Calculated properties

When LaRhP (I4₁md, no. 109) (ε_[110] = -2.4%, uniaxial) is calculated with MACE-MPA-0 (machine-learned potential) (remark: without LO-TO splitting), the highest zone-center phonon is 261 cm⁻¹. We ran DFT (r2SCAN) on FrTl₂NbS₄ (I4̄2m, no. 121) (ε_[110] = +1.6%, uniaxial) and found that its volume is 32.6 Å³ per atom. When KRbLaYTe₄ (P2/m, no. 10) is calculated with HISS, the computed band gap is 2.37 eV. We ran DFT (r2SCAN) on SnTaNbS₄O₂ (Cm, no. 8) and found that its volume is 19.8 Å³ per atom. We ran SevenNet-l3i5 (machine-learned potential) on C16 NiZr₂ and found that its highest zone-centre vibration of the computed cell is 207.2 cm⁻¹. When CsLiWO₄ (I4̄, no. 82) is calculated with DFT-PBEsol, the lowest optical phonon at the zone centre (negative if imaginary) is 47.02 cm⁻¹. We ran DFT (r2SCAN) on YRhC₂ (Amm2, no. 38) and found that its longest distance from Rh to its first shell of neighbours is 2.131 Å. When MgHgSe₂ (I4̄2d, no. 122) (ε_[001] = +2%, uniaxial) is calculated with DFT (r2SCAN), the computed band gap is 1.21 eV.